{"compound": "LiH2SeI", "space_group": "#51", "system": "antimony on the selenium site, 1 in 8", "method": "LDA", "total magnetization of the cell [μB]": 1, "largest on-site spin moment [μB]": 0.304}
{"compound": "MgCdZnO3", "space_group": "P63mc", "system": "neutral Zn-on-Mg antisite, 48-atom cell, from the pure elements", "method": "HSE06", "remark": "doubtful: it includes the strain energy of another functional's geometry", "formation energy E_f [eV]": 2.36}
{"compound": "Ni5Cu(11-20)", "space_group": "#187", "system": "3.7 Å film", "method": "r2SCAN", "vacuum work function [eV]": 4.34}
{"compound": "TlSeO2F", "space_group": "#11", "method": "r2SCAN", "heat of formation [eV per atom]": -1.21}
{"compound": "MgZr(101)", "space_group": "#129", "system": "8.7 Å film", "method": "r2SCAN", "electronic density of states near the Fermi level (within about 0.2 eV) [states/eV per atom]": 0.957}
{"compound": "Ti3ZrO8", "space_group": "I-42m", "method": "PBEsol", "heat of formation [eV per atom]": -3.18}
{"compound": "NiCu2Al", "space_group": "I-4m2", "system": "(100) surface, 9.1 Å film", "method": "PBEsol", "electronic density of states near the Fermi level (within about 0.2 eV) [states/eV per atom]": 0.467}
{"compound": "BaCuSi", "space_group": "#187", "method": "MS0", "electronic density of states near the Fermi level (within about 0.4 eV) [states/eV per atom]": 0.645}
{"compound": "ordered Ta1.5Nb0.5V3Si3", "space_group": "#38", "method": "r²SCAN+SOC", "electronic density of states near the Fermi level (within about 0.4 eV) [states/eV per atom]": 0.608}
{"compound": "NbCo2Al3", "space_group": "P4/mmm", "method": "PBEsol", "electronic density of states near the Fermi level (within about 0.4 eV) [states/eV per atom]": 0.542}
{"compound": "Cd6Te3S2Se", "space_group": "Cm", "method": "LDA", "remark": "doubtful: it includes the strain energy of another functional's geometry", "enthalpy of mixing ΔH_mix from the Cm end members Cd6S5Se and Cd6Te5Se [meV/atom]": 15.34}
{"compound": "Co4Ni3Cu3", "space_group": "#156", "method": "EAM (force field)", "modulus of rigidity (Hill average) [GPa]": 66.22, "Hill-averaged Young's modulus [GPa]": 173.2, "elastic constant C11 [GPa]": 259.6, "elastic constant C12 [GPa]": 128.1, "elastic constant C13 [GPa]": 77.30, "elastic constant C33 [GPa]": 272.1}
{"compound": "Ir5Al6", "space_group": "Immm", "system": "(001) surface, 12.7 Å film", "method": "r²SCAN+rVV10", "electronic density of states near the Fermi level (within about 0.2 eV) [states/eV per atom]": 0.278}
{"compound": "Zr2AuC(100)", "space_group": "#63", "system": "8.1 Å film", "method": "r2SCAN", "electronic density of states near the Fermi level (within about 0.2 eV) [states/eV per atom]": 0.613}
{"compound": "Ge4Si5C3", "space_group": "#156", "system": "antimony on the germanium site (site 1 of 4), 1 in 12", "method": "PBEsol", "electronic density of states near the Fermi level (within about 0.4 eV) [states/eV per atom]": 0.158}
{"compound": "Cu5In", "space_group": "#65", "method": "r2SCAN", "electronic density of states near the Fermi level (within about 0.4 eV) [states/eV per atom]": 0.297}
{"compound": "ordered K0.5Na0.5CuTe(11-20)", "space_group": "#164", "system": "4.4 Å film", "method": "SCAN+rVV10", "calculated electronic band gap [eV]": 2.31}
{"compound": "Hf4NbC2N3", "space_group": "#8", "system": "chlorine on the carbon site (site 1 of 2), 1 in 6", "method": "HSE06", "electronic density of states near the Fermi level (within about 0.4 eV) [states/eV per atom]": 0.251}
{"compound": "ordered ScGa2.5Al0.5", "space_group": "#55", "system": "neutral aluminum self-interstitial, 32-atom cell", "method": "r²SCAN+SOC", "electronic density of states near the Fermi level (within about 0.4 eV) [states/eV per atom]": 0.380}
{"compound": "Co2Ni2InSb(11-20)", "space_group": "#187", "system": "6.4 Å film", "method": "HSE06", "remark": "not the ground state; doubtful", "vacuum work function [eV]": 4.46}
{"compound": "Sr2Ag2In", "system": "(101)-oriented film, about 9 Å thick (on the ordered crystal's own axes), with Na for the outermost Sr", "method": "HSE06", "remark": "doubtful", "electronic density of states near the Fermi level (within about 0.2 eV) [states/eV per atom]": 0.543}
{"compound": "ordered LaP0.5As0.5(11-20)", "space_group": "#166", "system": "4.3 Å film", "method": "r²SCAN+rVV10", "remark": "doubtful: it includes the strain energy of another functional's geometry", "surface energy γ [J m⁻²]": 1.13}
{"compound": "RuNiCu", "space_group": "P3m1", "system": "neutral Ni vacancy, 27-atom cell", "method": "r2SCAN", "electronic density of states near the Fermi level (within about 0.4 eV) [states/eV per atom]": 1.150}
{"compound": "ordered Cd0.6Zn0.4Se0.6S0.4", "space_group": "#8", "method": "PET-OMat-S (machine-learned potential)", "heat of formation [eV per atom]": -0.66}